First-principles data

Crystal  Case  Functional  Remark  log10 of net reaction events per site per second at 150 °C, disregarding competing reactions  log10 of net reaction events per site per second at 250 °C, disregarding competing reactions  log10 of net reaction events per site per second at 350 °C, disregarding competing reactions  log10 of net reaction events per site per second at 450 °C, disregarding competing reactions
SiOCH, modeled as methylated amorphous SiO2 with 2.8 Si-CH3 and 1.4 OH per nm²  reaction O-H* + Ru(cymene)(chd) → O-Ru(cymene)(chd·H)* (Ru(cymene)(chd) = (1,3-cyclohexadiene)(p-cymene)ruthenium), supercell area 1.45 nm², p_gas = 10 Pa  transition-state theory on rev-vdW-DF2//r2SCAN+rVV10  this method missed its lab check on sticking probabilities; a lower path may exist; one patch of a glass that a learned potential made; the product can fall back, so it assumes a further step that takes 1 s; the slab may have a lower form  -12.0  -12.8  -13.4  -13.7